gas-phase dissociative electron attachment e⁻ + Nb(NMe2)3 → Nb(NMe2)2⁻ + NMe2 by ωB97M-V//ωB97X-D3(BJ) (remark: not checked against measurements) → 0 K thermochemical threshold energy 3.02 eV
methylated amorphous SiO2 with 2.8 Si-CH3/nm² and 1.4 OH/nm² (model of SiOCH), bis(cyclopentadienyl)dimethylhafnium adsorbed, surface cell area 1.45 nm² by ωB97M-V//r2SCAN+rVV10 (remark: not checked against measurements; one patch of a glass that a learned potential made; the slab may have a lower form) → ΔE_ads for the molecularly adsorbed state (negative = stable) -0.83 eV
missing oxygen atom in amorphous In-Ga-Zn oxide with In, Ga and Zn in the atomic ratio 10:1:1, N = 177 atoms, sample 3, EF − E_CBM = 0, with respect to ½O2 by r2SCAN meta-GGA (remark: a learned potential made the glass; not checked against measurements; corrected for the glass's own relaxation) → E_form,min + E_mig (long-range), charge +2 1.95 eV
Zn_Mo at the (112)[1-10] STGB in C11b MoSi2, with 4.89 solute atoms per square nanometre by LAK + Landauer transport (remark: the same calculation in r2SCAN missed its lab check on pure metals' clean boundaries; the solute changed the boundary's structure; the functionals differ widely on the added resistance; may not be converged; sensitive to the cell, as the crystal has few channels) → solute-induced increase in specific grain boundary resistance -1.7 fΩ m², ASR (area-specific resistance) 14.7 fΩ m², mean electron reflection probability 63.1 %, G/A (Landauer) 0.04301 ×10¹⁵ S/m²
gaseous ReS2⁻, triplet, anion of: rhenium disulfide by ωB97M-V//ωB97X-D3(BJ) (remark: the singlet is spin-contaminated, so the true gap is probably about twice this) → singlet energy relative to the triplet (without ZPE) 0.37 eV
a-HfO2 with a surface OH coverage of 6.7 per nm², reaction O-H* + HfCp(OMe)3 → O-Hf(OMe)3* + CpH (HfCp(OMe)3 = (cyclopentadienyl)trimethoxohafnium) at a full inhibitor layer of bis(dimethylamino)dimethylsilane (bound by SiMe2(NMe2)2 + H* → SiC4H12N* + C2H7N; 1.7 per nm²), less one molecule per cell,, A = 1.19 nm², P = 10 Pa by transition-state theory on r2SCAN+rVV10 (remark: not checked against measurements; a higher saddle may lie on the way; one patch of a glass that a learned potential made; with estimated vibrations) → log10 of the attempt frequency for reaction from the adsorbed state in s⁻¹ at 250 °C 13.1, base-10 logarithm of the unimolecular rate constant from the adsorbed state in s⁻¹ at 250 °C 0.3
Al3Nb in I4/mmm, D0_22 structure by r2SCAN meta-GGA → Bader charge of Nb (on the site beside 12 Al) -0.64 e, Bader charge of Al (on the site beside 4 Nb and 8 Al) 0.34 e
a shorted capacitor of tetragonal (P4mm) BaTiO3 (001) between Pt(001) electrodes, 13 cation planes thick, ending in TiO2, fcc Pt strained to fit the film, abrupt single-domain model, planes counted from the interface that the polarization points away from by r2SCAN+rVV10 (remark: not checked against measurements) → polar cation–anion off-centring along the film normal in cation layer 7 0.09 Å, polar cation–anion off-centring along the film normal in cation layer 8 0.07 Å, polar cation–anion off-centring along the film normal in cation layer 9 0.08 Å, polar cation–anion off-centring along the film normal in cation layer 10 0.06 Å, polar cation–anion off-centring along the film normal in cation layer 11 0.07 Å, polar cation–anion off-centring along the film normal in cation layer 12 0.05 Å
a 5-atom Pd cluster on bare TiN(111), ending in Ti, lowest form found, unreacted with the surface by r2SCAN+rVV10 (remark: this method missed its lab check; a larger cell may hold a lower, longer shape; the program warned about an electronic state; the slab's magnetism may be an artefact) → energy per atom to break the cluster up completely into isolated adatoms on the surface 0.19 eV, adatom detachment energy (one atom, final state an isolated adatom) 0.35 eV
Si2W in I4/mmm, freestanding 1.82-nm-thick (110)-oriented thin film, at 300 K, for charge transport in the [1-10] direction in a slab of 8 atomic planes by RPBE on rescaled r2SCAN geometries (remark: not checked against measurements) → ballistic conductance normalised to width 8.52 G₀/nm, Sharvin conductance per unit area 0.360 ×10¹⁵ S/m², bulk-normalized ballistic conductance per area 2.71, conductivity ratio σ/σ_bulk assuming equal, constant relaxation times 1.32
the reaction 1/4 NiSi(s) + SiHCl3(g) → 1/4 NiSi2(s) + 3/4 SiCl4(g) + 1/2 H2(g) by rev-vdW-DF2 (remark: not checked against measurements) → electronic reaction energy ΔEr 0.00 eV, reaction free energy at 200 °C with each gas at 1 bar -0.08 eV, reaction free energy at 300 °C with each gas at 1 bar -0.09 eV, reaction free energy at 400 °C with each gas at 1 bar -0.10 eV
GaN, H at an interstitial site, charge 0, spin 1/2, about C3v symmetry, nucleus: N with 4 Ga at 1.94 to 1.98 Å and 1 H at 2.14 Å, 2.14 Å from the atom with the most spin, mean of 3 alike by HSE06 hybrid DFT (remark: this charge is never the stable one) → smallest-magnitude principal value of the ¹⁴N hyperfine tensor 14.8 MHz, intermediate-magnitude principal value of the ¹⁴N hyperfine tensor 14.8 MHz, principal ¹⁴N hyperfine coupling constant of largest magnitude 24.7 MHz, part of the ¹⁴N hyperfine constant a_iso due to core-electron spin polarization -2.92 MHz
Pd2Si in P-62m, freestanding 1.12-nm-thick (10-10)-oriented thin film, atomic layers: 14, termination: Pd on Si (both faces), unrelaxed first interlayer spacing: 0.34 Å, temperature: 300 K, current direction: [0001] by RPBE on rescaled r2SCAN geometries (remark: not checked against measurements) → ballistic Landauer conductance per unit width at μ − EF = -0.2 eV 5.65 G₀/nm, ballistic Landauer conductance per unit width at μ − EF = -0.1 eV 4.63 G₀/nm, ballistic Landauer conductance per unit width at μ − EF = +0.1 eV 5.90 G₀/nm, ballistic Landauer conductance per unit width at μ − EF = +0.2 eV 5.64 G₀/nm
polar orthorhombic (Pca21) ZrO2 with Zn on 3.12% of the cation sites and W on 3.12% of the cation sites, stress-free, one quasi-random Zr30ZnWO64 cell, single domain, axis 1 the long one and 3 along the polarization as counted from fluorite by r2SCAN meta-GGA (remark: not checked against measurements) → e33 -1.77 C/m², e31 -2.82 C/m², e32 -2.22 C/m², e15 -0.40 C/m², e24 0.68 C/m²
uncovered (0001) face of ruthenium, O atom (bonded to H and C) of intact adsorbed HCOOH, adsorption density 0.99 nm⁻² by r2SCAN ΔSCF on r2SCAN+rVV10 geometries (remark: not checked against measurements; at best metastable, as a reacted form is lower) → ΔBE(O 1s) vs. O bonded to H and C in HCOOH(g), bare-surface work function added -2.45 eV, initial-state part of the O 1s shift (relative to O bonded to H and C in gaseous HCOOH, after adding the adsorbate-free surface's work function) 1.05 eV, final-state (screening) part of the O 1s shift (relative to O bonded to H and C in gaseous HCOOH, after adding the adsorbate-free surface's work function) -3.50 eV
conversion of Ir(acac)(CO) to Ir(SiH2Cl)(acac)Cl(CO) by vapor-phase oxidative addition of SiH2Cl2, acac: acetylacetonate by r2SCAN-D4//ωB97X-D3(BJ) (remark: the same calculation in ωB97M-V missed its lab check on transition metals' reaction enthalpies) → ΔHr(T = 298 K) -199.9 kJ mol⁻¹